| Crystal | Space group | Case | Functional | Remark | Result |
|---|---|---|---|---|---|
| Si3N4 on the polar faces of Al0.25Ga0.75N | - | N atom (bonded to 3 Si at 1.73 to 1.86 Å; 3.0 Å from the defect's centre; 3.9 Å into the amorphous Si3N4 from the interface at the N face (000-1) of Al0.25Ga0.75N) at an N vacancy (charge +2; spin moment 1 μB; 1.8 Å into the amorphous Si3N4 from the interface at the N face (000-1) of Al0.25Ga0.75N) in a stack | r2SCAN ΔSCF on HSE06 geometries | atoms' shifts narrowly missed their lab check; one small model of the interface; the mean of any spin-split line | defect-induced shift in the N 1s binding energy of the same atom 1.05 eV |
| Si2N2O | Cmc21 | B on Si's site next to interstitial H, charge 0, atom: N with 1 B at 1.49 Å and 2 Si at 1.74 to 1.75 Å, 1.5 Å from the defect | HSE06 ΔSCF on r2SCAN geometries | such values missed their lab check | ΔEB(N 1s) relative to the perfect crystal 0.13 eV |
| 0.25 ML O(hcp)/Ru(0001)-(2×2) | - | N atom (bonded to 2 C and Sn; one of 2 alike) of intact adsorbed Sn(NMe2)4, coverage 0.99 per nm² | r2SCAN ΔSCF on r2SCAN+rVV10 geometries | not checked against measurements; at best metastable, as a reacted form is lower; a bond of the surface opens | N 1s core-electron binding energy shift (ΔCEBE) relative to N attached to 2 C and one Sn in gaseous TDMASn, corrected by adding the work function of the surface without adsorbates -1.12 eV; N 1s core-level shift in the initial-state approximation, referenced to N with 2 C and one Sn as bonded neighbors in gaseous Sn[N(CH3)2]4, with the pre-adsorption work function added 0.74 eV; final-state (screening) part of the N 1s shift (relative to N bonded to 2 C and Sn in gaseous Sn(NMe2)4, after adding the adsorbate-free surface's work function) -1.86 eV |
| alpha-aluminum oxide | - | chlorine–nitrogen complex (Cl_O–N_O), charge 0, atom: N with 4 Al at 1.83 to 1.92 Å, part of the defect | HSE06 ΔSCF on r2SCAN geometries | such values missed their lab check | N 1s core-level shift with respect to N_O in the -1 charge state 0.61 eV |
| Ir(111) (clean surface) | - | N atom (in FN; bonded to F, and to Ir of the surface) of reacted NF3 (split into FN (on Ir) and 2 × F (on Ir)), coverage 0.98 per nm² | PBEsol ΔSCF on r2SCAN+rVV10 geometries | not checked against measurements; other products may be lower | N 1s binding energy shift relative to N bonded to 3 F in gas-phase NF3, with the work function of the adsorbate-free surface added -10.08 eV |
| hydroxylated α-quartz SiO2(0001) (9.7 geminal OH/nm²) | - | N atom (in C11H25HfN3; bonded to 2 C and Hf) of reacted HfCp(NMe2)3 (turned into C11H25HfN3 (with H2 from the slab, on O)), coverage 0.70 per nm² | PBEsol ΔSCF on r2SCAN+rVV10 geometries | not checked against measurements; other products may be lower | nitrogen 1s binding energy relative to that of N bonded to 2 C and one Hf in cyclopentadienyl tris(dimethylamino)hafnium vapour 0.93 eV |
| β-Si3N4(0001) termination carrying 6.0 NH2 + 6.0 NH per nm² | - | N atom (in Cl3H3MoN2; bonded to H, N and Mo) of the adsorbed product of the step N-MoCl4* + N2H4 → N-MoCl3(NHNH2)* + HCl (earlier: MoCl5 binds at N-H and loses Cl as HCl), coverage 0.67 per nm² | HSE06 ΔSCF on r2SCAN+rVV10 geometries | not checked against measurements; the product may have lower forms | ΔBE(N 1s) vs. N bonded to 2 H and N in N2H4(g) -3.80 eV |
| rutile tin dioxide | - | nitrogen–vacancy complex (N_O–V_O), charge +1, atom: N with 3 Sn at 1.99 to 2.10 Å, part of the defect | HSE06 ΔSCF on r2SCAN geometries | such values missed their lab check | N 1s core-level shift with respect to N_O in the -1 charge state 1.55 eV |